Computed values

formula, space group, system, functional, remark, density of states within about 0.4 eV of the Fermi level [states/eV per atom]
Ba2Nb5O9, P4/mmm, "Ca substituting for Ba, 1 in 4", r2SCAN+SOC, -, 0.168
Mg3La4Ag, P4/mmm, "In substituting for Ag, 1 in 4", r2SCAN+SOC, -, 1.002
ordered NbW₀.₅Mo₀.₅Se₄, P6̄m2, "neutral F at an interstitial site (Fᵢ), calculated in a cell of 36 atoms", HSE06+D3(BJ), -, 0.184
Sc₂Zn₃Ge (scandium zinc germanide), Fmmm, -, vdW-DF-C09, -, 0.544
Ca₂YCu₄Ge₄ (calcium yttrium copper germanide), C2/m, "La-for-Ca substitution (La_Ca), on 1 of 6 sublattice sites", WC, -, 0.405
ordered Pt₂Ge₀.₂Si₀.₈, P1̄, "Sn-for-Si substitution (Sn_Si) (site 2 of 2), on 1 of 8 sublattice sites", DFT (PBEsol), -, 0.225
D022 VAl3, I4/mmm, "Pd substituting for Al (site 1 of 2), 1 in 27", hybrid DFT (HSE06), -, 0.353
Y6In2CO, Fm-3m, -, vdW-DF2, -, 0.424
CaRuZn intermetallic, C2/m, -, DFT (r2SCAN), -, 0.574
BaPd₂AsSb, Fmmm, -, DFT (r2SCAN), -, 0.396
NiCuTe, F-43m, -, DFT (r2SCAN), -, 0.521
Ca2Pd4ZnGe3, P-4m2, -, DFT (r2SCAN), -, 0.477
AlB₂NSb₂, Cm, -, TPSS, "doubtful: the average over energy may be far from the value at the Fermi level itself, and can even change the other way", 0.105
Ti₂Al intermetallic, P6̄2m, "neutral vacant Ti site (Vac_Ti) (next to 6 Al and 6 Ti), calculated in a cell of 36 atoms", DFT (r2SCAN), -, 0.847
V11Fe, C2/m, -, TASK, -, 1.248
TaWMoSi₆ (tantalum tungsten molybdenum silicide), I4mm, "neutral vacant Si site (Vac_Si) (next to 4 Mo, 5 Si and 1 W), calculated in a cell of 36 atoms", DFT (PBEsol), -, 0.322